DFT results

| Crystal | Space group | System | Method | Remark | Result |
|---|---|---|---|---|---|
| Au | Fm-3m | Ti on Au's site | DFT-PBEsol | it's magnetic in only some functionals | local magnetic moment of the Ti defect atom along the cell's 0.00 μB |
| gas-phase dissociative electron attachment e⁻ + Ge(OH)(Me-amd) → Ge(Me-amd)⁻ (rearranged) + OH | - | Me-amd: N,N'-dimethylacetamidinato | ωB97M-V//ωB97X-D3(BJ) | not checked against measurements | thermochemical threshold energy at 0 K 4.18 eV |
| H2(a) → 2 H(a) over Mo(321) predosed with Si to 16.2 atoms/nm² | - | in-plane cell area 1.11 nm² | r2SCAN+rVV10//rev-vdW-DF2 | the same calculation in rev-vdW-DF2 missed its lab check on clean surfaces' barriers | activation barrier from the adsorbed reactant 0.61 eV; reverse activation barrier from the separately adsorbed products 1.14 eV; energy of the transition state relative to the gas-phase reactant 0.54 eV |
| beta-trisilicon tetranitride | - | Mn substitutional on Si, charge -2, spin 5/2, about Cs symmetry, nucleus: N with 2 Si at 1.65 Å and 1 Mn at 1.98 Å, 1.98 Å from the atom with the most spin | PBEsol on HSE06 geometries | - | isotropic ¹⁴N hyperfine coupling a 0.86 MHz; axial ¹⁴N hyperfine coupling b (A∥ = a + 2b) 0.35 MHz; quadrupole coupling eQVzz/h of ¹⁴N 1.24 MHz; net spin on the atom (in its Voronoi cell) 0.110 electrons |
| gaseous Co(SiH3)(CO)3 | - | name: tricarbonyl(silyl)cobalt | binary-encounter-Bethe (BEB) theory on Hartree-Fock orbitals with an ωB97M-V threshold | not checked against measurements; its ionization threshold is unsure; Hartree-Fock's electronic state may differ from DFT's | total electron-impact ionization cross section at 50 eV 12.2 Å²; total electron-impact ionization cross section at 70 eV 13.6 Å²; total electron-impact ionization cross section at 100 eV 14.0 Å²; total electron-impact ionization cross section at 200 eV 12.3 Å²; total electron-impact ionization cross section at 500 eV 7.86 Å²; total electron-impact ionization cross section at 1000 eV 4.95 Å² |
| PhSH adsorbed on TiN(111), with a full layer of O in the places of the next N, and H on one O in three | - | coverage 1.08 per nm², intact | r2SCAN+rVV10 | an idealized termination | net Bader charge on the adsorbate 0.07 e; work function change on adsorption 0.06 eV |
| Sn substituting for Mo at the (112)[1-10] symmetric tilt grain boundary in C11b MoSi2 | - | one solute atom per 0.82 nm² | DFT-PBEsol | not checked against measurements | Rice-Wang change in the work of separation per solute atom (negative if embrittling) (solute at its most stable site on either fracture surface) -3.45 eV |
| hydroxylated α-cristobalite SiO2(101) with 4.9 single silanols per nm² | - | reaction O-H* + W(NtBu)2(NMe2)2 → O-W(NtBu)2(NMe2)* + HNMe2 (first ligand exchange), A = 1.63 nm² per surface cell | RPBE//r2SCAN+rVV10 | r2SCAN+rVV10 missed its lab check on barriers | activation barrier (from the adsorbed state) -0.09 eV; transition-state energy (relative to the separated reactants) 0.27 eV; reverse barrier (from the adsorbed products) -0.26 eV; overall barrier (largest rise from any state to a later one, desorption included) 0.52 eV |
| breakup of the free diatomic anion MoF⁻ into Mo⁻ and a neutral fluorine atom | - | - | ωB97M-V//ωB97X-D3(BJ) | not checked against measurements; a ground state's spin is unsure | dissociation energy at 0 K 5.12 eV |
| glassy AlF3 | - | ligand transfer F* + Hhfac → hfac* + HF, which hands hfac to a top Al atom (originally bonded to 5 F), surface area of 1.39 nm² per cell | ωB97M-V//r2SCAN+rVV10 | r2SCAN+rVV10 missed its lab check on barriers; a higher saddle may lie on the way; a lower path may exist; one site of one small amorphous model; the barrier may be largely the molecule's release from another site; the product has a lower form | overall barrier (largest rise from any state to a later one, desorption included) 1.97 eV |
| H-terminated Si(100)-(2×1) (one H per dimer atom) | - | Si atom (in Cl2HSi; bonded to H and 2 Cl, and to Si of the surface) of the adsorbed product of the step Si-H* + SiHCl3 → Si-SiHCl2* + HCl, θ = 0.85 nm⁻² | HSE06 ΔSCF on r2SCAN+rVV10 geometries | its lab check passed, but had no case like this; the product may have lower forms | core-level Si 2p3/2 binding energy (from the vacuum level of the adsorbate-free surface, calibrated to one measured line) 106.46 eV; core-level Si 2p3/2 binding-energy shift (relative to the substrate's own line) 2.55 eV |
| bare TiC(100) slab | - | reaction SiMe3(NMe2) → SiMe3* + NMe2* (SiMe3(NMe2) = (dimethylamino)trimethylsilane), A = 1.21 nm² per cell | r2SCAN+rVV10 | - | Bader charge of the reacting Si atom at the transition state 2.81 e; Bader charge of the reacting N atom at the transition state -1.35 e |
| scission of surface-bound CH2C into surface-bound CH2 and a carbon adatom on the Si termination of Mo3Si(110) | - | - | RPBE//rev-vdW-DF2 | not checked against measurements | reaction energy (each species adsorbed separately) 1.20 eV |
| Σ5 (310)[001] symmetric tilt coincidence-site-lattice boundary in CsCl-type IrAl with S occupying the Ir site | - | replacing iridium 1.3 Å from the grain-boundary plane, one solute atom for every 0.85 nm² | DFT-r2SCAN | not checked against measurements; the solute relaxes over 1 Å off that site | segregation energy from a substitutional site in bulk IrAl (negative if bound) -1.98 eV |
| diamond-cubic Ge | Fd-3m | B on Ge's site next to Sn on Ge's site, at the measured lattice, charge -1, C3v symmetry, local vibrational mode: the 2nd highest of 2, mainly a stretch of Sn-B | DFT-HSE06 | - | harmonic wavenumber (64-site cell, one k-point) 525 cm-1 |
| gas-phase reaction AlMe2(NHMe) → AlMe2 + NHMe | - | - | a collision-limit estimate on ωB97M-V//PBE0-D3(BJ) | not checked against measurements | log10 of an upper bound on the high-pressure rate constant in s⁻¹ (200 °C) -28.9; log10 of an upper bound on the high-pressure rate constant in s⁻¹ (300 °C) -20.6; log10 of an upper bound on the high-pressure rate constant in s⁻¹ (400 °C) -14.8 |